According to ωB97M-V//ωB97X-D3(BJ), the gas-phase ligand exchange Ti(N(CH3)2)3Cp + Al(CH3)3 → Ti(N(CH3)2)2(CH3)Cp + Al(N(CH3)2)(CH3)2 has an Eckart tunnelling correction κ for the highest-energy TS at 100 °C of 1, an Eckart tunnelling correction κ for the highest-energy TS at 200 °C of 1, an Eckart tunnelling correction κ for the highest-energy TS at 300 °C of 1 and an Eckart tunnelling correction κ for the highest-energy TS at 400 °C of 1. At the ωB97M-V//ωB97X-D3(BJ) level, the homogeneous gas-phase protolytic reaction between TaClF₄ and HCl producing TaCl₂F₃ and HF shows an Eckart tunnelling correction κ for the highest-energy TS at 100 °C of 1, an Eckart tunnelling correction κ for the highest-energy TS at 200 °C of 1, an Eckart tunnelling correction κ for the highest-energy TS at 300 °C of 1 and an Eckart tunnelling correction κ for the highest-energy TS at 400 °C of 1.